Ag3 Hf1 (No. 129) / r2SCAN / heat of formation: -0.02 eV per atom
Na6 O4 Zn1 (No. 186) / HSE06 / heat of formation: -1.31 eV per atom
Bi1 Pd1 Se1 (No. 216) / r²SCAN+rVV10 / heat of formation: -0.24 eV per atom
Be1 Ga2 Te4 (No. 82) / r²SCANh / heat of formation: -0.46 eV per atom
Cl1 Ga1 S1 (No. 29) / r²SCAN+rVV10 / heat of formation: -1.09 eV per atom
As1 O4 Pb1 Rb1 (No. 62) / r²SCAN+rVV10 / heat of formation: -1.68 eV per atom
Li1 O8 Sc1 W2 (No. 15) / r²SCAN+rVV10 / heat of formation: -2.75 eV per atom
Ca2 Ga3 Ru1 (No. 194) / r2SCAN / heat of formation: -0.52 eV per atom
Zr4Rh2N (Fd-3m) / r2SCAN / heat of formation: -1.11 eV per atom
In2 N3 Zr5 (No. 166) / r2SCAN / heat of formation: -1.36 eV per atom
K1 O8 Ta3 (No. 14) / r2SCAN / heat of formation: -2.99 eV per atom
half-Heusler HfNiSn (F-43m) / r2SCAN / heat of formation: -0.69 eV per atom
HgCdTeSe (R3m) / HSE06+D3 / heat of formation: -0.37 eV per atom
Na3 O4 Pa1 (No. 139) / HSE06 / heat of formation: -2.61 eV per atom
Ho1 Li1 Pb1 Se3 (No. 62) / r²SCAN+rVV10 / heat of formation: -1.46 eV per atom
Ag2 Ga1 In1 S4 (No. 121) / HSE06 / heat of formation: -0.58 eV per atom
Pd4 Si1 (No. 65) / r2SCAN / heat of formation: -0.47 eV per atom
B2 Co1 Ta1 (No. 62) / r2SCAN / heat of formation: -0.61 eV per atom
MgCdSeS (P3m1) / r2SCAN / heat of formation: -1.17 eV per atom
Er3 N1 Tl1 (No. 221) / r2SCAN / heat of formation: -1.14 eV per atom
Rb3 S3 Zr1 (No. 12) / r²SCAN+rVV10 / heat of formation: -1.52 eV per atom
Ag1 Er1 Te2 (No. 156) / r²SCAN+rVV10 / heat of formation: -1.02 eV per atom
Ba2 O8 Sn3 (No. 12) / r²SCANh / heat of formation: -2.27 eV per atom
Si1 Zr2 (No. 140) / PBEsol / heat of formation: -0.85 eV per atom [experimental value: formation enthalpy = -210 kJ/mol (298 K)]
Ga1 Si2 Y6 (No. 189) / r2SCAN / heat of formation: -0.61 eV per atom
Cd2 In1 Sr1 (No. 38) / r2SCAN / heat of formation: -0.39 eV per atom
Be1 Cd3 S4 (No. 215) / r2SCAN / heat of formation: -0.86 eV per atom
Cr2 Nb2 O11 (No. 166) / r²SCAN+U / heat of formation: -2.23 eV per atom
Co1 Fe1 Ga1 (No. 164) / r2SCAN / heat of formation: -0.14 eV per atom
Sb4 Ta5 (No. 87) / r²SCAN+rVV10 / heat of formation: -0.22 eV per atom
Pd6 Zn1 Zr1 (No. 123) / r2SCAN / heat of formation: -0.61 eV per atom
ordered AlSb$_{0.125}$As$_{0.875}$ (No. 216) / r²SCAN+rVV10 / heat of formation: -0.54 eV per atom